Relaxed structures from a DFT study of cyclo[C(CH3)(SiI)CHCHCHCH] adsorbed on Sc/Si-terminated ScSi(010) (axes c < a < b)

They can include metastable forms and reference structures, such as a clean host or a free molecule. Learned potentials proposed many of the starting structures, and made any amorphous part.

A slab (C6H7ISc32Si33), relaxed in rev-vdW-DF2 with the first 32 atoms held:
79
Lattice="10.8048 0 0 -0.896 10.7675 0 0 0 25" pbc="T T F"
Sc 0.619 0.673 6
Sc 6.022 0.673 6
Sc 3.096 3.365 6
Sc 8.499 3.365 6
Sc 0.171 6.057 6
Sc 5.574 6.057 6
Sc 2.648 8.749 6
Sc 8.051 8.749 6
Si 3.321 0.673 6.562
Si 8.723 0.673 6.562
Si 0.395 3.365 6.562
Si 5.798 3.365 6.562
Si 2.873 6.057 6.562
Si 8.275 6.057 6.562
Si -0.053 8.749 6.562
Si 5.35 8.749 6.562
Si 4.559 2.019 8.182
Si 9.961 2.019 8.182
Si 1.634 4.711 8.182
Si 7.036 4.711 8.182
Si 4.111 7.403 8.182
Si 9.514 7.403 8.182
Si 1.186 10.095 8.182
Si 6.588 10.095 8.182
Sc 1.858 2.019 8.744
Sc 7.26 2.019 8.744
Sc 4.335 4.711 8.744
Sc 9.738 4.711 8.744
Sc 1.41 7.403 8.744
Sc 6.812 7.403 8.744
Sc 3.887 10.095 8.744
Sc 9.289 10.095 8.744
Sc 4.554 2.037 10.926
Sc 1.65 4.682 10.938
Sc 4.096 7.366 10.912
Sc 6.596 10.114 10.896
Sc 9.989 2.019 10.952
Sc 7.038 4.749 10.975
Sc 9.499 7.405 10.958
Sc 1.148 10.074 10.951
Si 3.853 10.053 11.44
Si 7.305 2.078 11.457
Si 4.348 4.702 11.54
Si 9.732 4.705 11.509
Si 1.401 7.386 11.494
Si 6.789 7.427 11.487
Si 9.282 10.106 11.539
Si 1.879 1.99 11.562
Si 5.992 0.73 12.829
Si 0.193 6.018 13.1
Si 5.584 6.099 13.098
Si 2.617 8.722 13.134
Si 7.997 8.771 13.09
Si 0.619 0.645 13.222
Si 3.165 3.338 13.189
Si 8.493 3.378 13.168
Sc 0.417 3.36 13.599
Sc 2.877 6.045 13.603
Sc 5.319 8.873 13.644
Sc 3.448 0.64 13.706
Sc 8.587 0.652 13.693
Sc -0.112 8.673 13.732
Sc 8.294 6.101 13.773
Sc 5.882 3.335 14.405
Si 6.002 0.507 15.083
H 6.91 6.12 15.844
H 4.281 5.617 15.961
C 6.47 5.14 16.051
C 5.07 4.892 16.163
I 9.628 7.461 16.189
C 7.148 4.01 16.577
C 4.903 3.613 16.742
H 8.227 3.908 16.677
H 3.954 3.135 16.977
C 6.188 3.07 17.026
H 7.42 1.399 17.64
H 5.675 1.132 17.839
C 6.47 1.888 17.899
H 6.539 2.221 18.948

A slab (C6H7ISc32Si33), relaxed in rev-vdW-DF2 with the first 32 atoms held:
79
Lattice="10.8048 0 0 -0.896 10.7675 0 0 0 25" pbc="T T F"
Sc 0.619 0.673 6
Sc 6.022 0.673 6
Sc 3.096 3.365 6
Sc 8.499 3.365 6
Sc 0.171 6.057 6
Sc 5.574 6.057 6
Sc 2.648 8.749 6
Sc 8.051 8.749 6
Si 3.321 0.673 6.562
Si 8.723 0.673 6.562
Si 0.395 3.365 6.562
Si 5.798 3.365 6.562
Si 2.873 6.057 6.562
Si 8.275 6.057 6.562
Si -0.053 8.749 6.562
Si 5.35 8.749 6.562
Si 4.559 2.019 8.182
Si 9.961 2.019 8.182
Si 1.634 4.711 8.182
Si 7.036 4.711 8.182
Si 4.111 7.403 8.182
Si 9.514 7.403 8.182
Si 1.186 10.095 8.182
Si 6.588 10.095 8.182
Sc 1.858 2.019 8.744
Sc 7.26 2.019 8.744
Sc 4.335 4.711 8.744
Sc 9.738 4.711 8.744
Sc 1.41 7.403 8.744
Sc 6.812 7.403 8.744
Sc 3.887 10.095 8.744
Sc 9.289 10.095 8.744
Sc 4.594 2.015 10.947
Sc 1.645 4.739 10.919
Sc 7.041 4.685 10.936
Sc 4.088 7.398 10.93
Sc 9.49 7.391 10.911
Sc 6.571 10.083 10.921
Sc 9.98 2.019 10.96
Sc 1.188 10.115 10.966
Si 6.786 7.38 11.45
Si 1.886 2.038 11.501
Si 7.288 1.995 11.532
Si 4.343 4.703 11.477
Si 9.727 4.712 11.492
Si 1.395 7.427 11.504
Si 3.886 10.095 11.526
Si 9.265 10.097 11.504
Si 7.983 8.685 13.05
Si 0.682 0.721 13.135
Si 3.126 3.39 13.123
Si 5.576 6.04 13.144
Si 0.162 6.09 13.11
Si 6.07 0.651 13.17
Si 8.504 3.349 13.17
Si 2.636 8.736 13.164
Sc 0.433 3.445 13.567
Sc 5.79 3.354 13.611
Sc 2.87 6.043 13.578
Sc 8.282 6.065 13.598
Sc 5.342 8.723 13.583
Sc 3.33 0.667 13.714
Sc -0.158 8.787 13.681
Sc 8.841 0.565 13.758
H 0.593 9.36 15.403
C 9.373 10.264 15.361
Si 1.006 1.774 15.454
H 8.318 9.884 15.548
C -0.485 9.13 15.782
H 8.98 2.068 15.878
C 10.549 0.597 16.42
I 3.459 1.199 16.564
C 9.317 1.454 16.741
H 8.483 0.804 17.062
C -0.304 9.33 17.237
H 9.511 2.177 17.548
C -0.645 10.587 17.594
H 0.186 8.603 17.888
H 0.359 0.255 18.591

A slab (C6H7ISc32Si33), relaxed in rev-vdW-DF2 with the first 32 atoms held:
79
Lattice="10.8048 0 0 -0.896 10.7675 0 0 0 25" pbc="T T F"
Sc 0.619 0.673 6
Sc 6.022 0.673 6
Sc 3.096 3.365 6
Sc 8.499 3.365 6
Sc 0.171 6.057 6
Sc 5.574 6.057 6
Sc 2.648 8.749 6
Sc 8.051 8.749 6
Si 3.321 0.673 6.562
Si 8.723 0.673 6.562
Si 0.395 3.365 6.562
Si 5.798 3.365 6.562
Si 2.873 6.057 6.562
Si 8.275 6.057 6.562
Si -0.053 8.749 6.562
Si 5.35 8.749 6.562
Si 4.559 2.019 8.182
Si 9.961 2.019 8.182
Si 1.634 4.711 8.182
Si 7.036 4.711 8.182
Si 4.111 7.403 8.182
Si 9.514 7.403 8.182
Si 1.186 10.095 8.182
Si 6.588 10.095 8.182
Sc 1.858 2.019 8.744
Sc 7.26 2.019 8.744
Sc 4.335 4.711 8.744
Sc 9.738 4.711 8.744
Sc 1.41 7.403 8.744
Sc 6.812 7.403 8.744
Sc 3.887 10.095 8.744
Sc 9.289 10.095 8.744
Sc 4.571 2.008 10.924
Sc 9.93 2.023 10.948
Sc 1.611 4.744 10.912
Sc 7.038 4.704 10.948
Sc 6.594 10.113 10.943
Sc 4.109 7.417 10.952
Sc 9.546 7.404 10.953
Sc 1.214 10.073 10.967
Si 1.826 1.99 11.38
Si 7.252 2.035 11.538
Si 4.347 4.745 11.466
Si 9.726 4.721 11.539
Si 6.825 7.407 11.478
Si 3.895 10.094 11.547
Si 9.287 10.077 11.483
Si 1.436 7.408 11.585
Si 3.018 3.348 12.824
Si 0.684 0.673 13.049
Si 5.611 6.064 13.122
Si 8.068 8.744 13.134
Si 6.078 0.672 13.153
Si 8.436 3.369 13.201
Si 0.198 6.087 13.214
Si 2.677 8.732 13.232
Sc 0.392 3.375 13.604
Sc 8.28 6.069 13.608
Sc 5.391 8.74 13.596
Sc 8.813 0.662 13.66
Sc 3.408 0.861 13.75
Sc -0.061 8.837 13.749
Sc 5.512 3.344 13.774
Sc 2.985 5.847 13.842
H 2.434 4.137 14.997
Si 1.251 1.578 15.333
C 4.002 2.648 15.36
C 3.427 4.076 15.601
H 5.036 2.63 15.838
H 3.19 10.509 15.835
C 3.183 1.724 16.257
I -0.642 9.995 16.478
C 3.848 0.424 16.68
C 2.928 3.955 17.003
H 4.806 0.64 17.185
C 2.744 2.652 17.354
H 2.313 10.613 17.363
H 2.587 4.798 17.611
H 2.287 2.293 18.279
